Computed values

untwisted (0°) GaSe bilayer with AbbA BccB interlayer registry, under 1 GPa of vertical compressive stress, atomic planes lettered upward, capitals mark anions / r2SCAN+rVV10 (remark: not checked against measurements) / valence band maximum relative to the vacuum above (at 0.14 of the way from Γ to K): -5.658 eV / share of the valence band maximum on layer 1 from the bottom: 49 % / share of the valence band maximum on layer 2 from the bottom: 51 % / conduction band minimum relative to the vacuum above (at Γ): -3.695 eV / share of the conduction band minimum on layer 1 from the bottom: 51 % / share of the conduction band minimum on layer 2 from the bottom: 49 %
monolayer CuAlP2Se6 with a CuInP2S6-type structure, relaxed from a polar start, dipole up / r2SCAN (remark: not checked against measurements; another form is lower than the polar one) / valence band maximum relative to the vacuum above: -5.555 eV / conduction band minimum relative to the vacuum above: -3.819 eV
bilayer of WSiGeN4 (N-Ge-N-W-N-Si-N from the bottom) on WSiGeN4 (N-Si-N-W-N-Ge-N from the bottom) in AbBcBbA BcCaCcB stacking, atomic planes listed from the bottom, A/B/C for anions and a/b/c for cations / r2SCAN+rVV10 (remark: not checked against measurements) / valence band maximum relative to the vacuum above (at Γ): -4.880 eV / share of the valence band maximum on layer 1 from the bottom: 69 % / share of the valence band maximum on layer 2 from the bottom: 31 % / conduction band minimum relative to the vacuum above (at K): -3.245 eV / share of the conduction band minimum on layer 1 from the bottom: 0.00 % / share of the conduction band minimum on layer 2 from the bottom: 100 %
α-In2Se3-type monolayer of GaInS3 (S-Ga-S-In-S from the bottom), polar start, lower cation fourfold and upper cation sixfold coordinated, relaxed / r2SCAN (remark: not checked against measurements) / valence band maximum relative to the vacuum above: -7.231 eV / conduction band minimum relative to the vacuum above: -5.881 eV
bilayer of PtSSe (Se-Pt-S from the bottom) on PtSSe (S-Pt-Se from the bottom) in AbC BcA stacking, atomic planes listed from the bottom, A/B/C for anions and a/b/c for cations / optB86b-vdW (remark: not checked against measurements) / valence band maximum relative to the vacuum above: -6.262 eV / conduction band minimum relative to the vacuum above: -5.209 eV
bilayer of H-WSTe (Te-W-S from the bottom) on H-WSTe (S-W-Te from the bottom) in AbA BcB stacking, atomic planes listed from the bottom, A/B/C for anions and a/b/c for cations / r2SCAN+rVV10 (remark: not checked against measurements) / valence band maximum relative to the vacuum above (at Γ): -5.878 eV / share of the valence band maximum on layer 1 from the bottom: 43 % / share of the valence band maximum on layer 2 from the bottom: 57 % / conduction band minimum relative to the vacuum above (at 0.59 of the way from Γ to K): -4.677 eV / share of the conduction band minimum on layer 1 from the bottom: 57 % / share of the conduction band minimum on layer 2 from the bottom: 43 %
bilayer of WSiGeN4 (N-Si-N-W-N-Ge-N from the bottom) on WSi2N4 in AbBcBbA BcCaCcB stacking, registry given bottom first, anions in caps, strained to a shared lattice constant a / rev-vdW-DF2 with spin-orbit coupling (remark: not checked against measurements) / valence band maximum relative to the vacuum above (at Γ): -5.671 eV / share of the valence band maximum on layer 1 from the bottom: 95 % / share of the valence band maximum on layer 2 from the bottom: 5 % / conduction band minimum relative to the vacuum above (at K): -3.997 eV / share of the conduction band minimum on layer 1 from the bottom: 0.00 % / share of the conduction band minimum on layer 2 from the bottom: 100 %
a CuInP2S6-type monolayer of AgBiP2Se6, relaxed from a polar start, dipole pointing up / HSE06 on r2SCAN+rVV10 geometries (remark: not checked against measurements) / valence band maximum relative to the vacuum above (at 0.44 of the way from Γ to K): -6.112 eV / conduction band minimum relative to the vacuum above (at K): -3.758 eV
ZrSSe (Se-Zr-S upward) on ZrSe2, AbC BaC stacked heterobilayer, registry given bottom first, anions in caps, strained to a shared lattice constant a / r2SCAN+rVV10 (remark: not checked against measurements) / valence band maximum relative to the vacuum above (at Γ): -5.908 eV / share of the valence band maximum on layer 1 from the bottom: 99 % / share of the valence band maximum on layer 2 from the bottom: 1 % / conduction band minimum relative to the vacuum above (at M): -5.180 eV / share of the conduction band minimum on layer 1 from the bottom: 99 % / share of the conduction band minimum on layer 2 from the bottom: 1 %
a bilayer of ZrSSe (S-Zr-Se from the bottom) on HfSe2 in AbC AcB stacking, sites lettered from the bottom, anions in capitals, strained to a common lattice / LDA (remark: not checked against measurements; rough, as the gap is nearly or fully closed) / valence band maximum relative to the vacuum above: -5.572 eV / conduction band minimum relative to the vacuum above: -5.476 eV
antiparallel bilayer of GaSe-type GaTe in AbbA CbbC stacking, atomic planes listed from the bottom, A/B/C for anions and a/b/c for cations / LDA (remark: not checked against measurements) / valence band maximum relative to the vacuum above: -4.971 eV / conduction band minimum relative to the vacuum above: -4.126 eV
bilayer of GaSe-type GaInS2 (S-Ga-In-S from the bottom) on ZrS2 in AbC BccB stacking, registry given bottom first, anions in caps, strained to a shared lattice constant a / HSE06 on r2SCAN+rVV10 geometries (remark: not checked against measurements) / valence band maximum relative to the vacuum above (at 0.21 of the way from Γ to K): -7.093 eV / share of the valence band maximum on layer 1 from the bottom: 11 % / share of the valence band maximum on layer 2 from the bottom: 89 % / conduction band minimum relative to the vacuum above (at M): -5.514 eV / share of the conduction band minimum on layer 1 from the bottom: 99 % / share of the conduction band minimum on layer 2 from the bottom: 1 %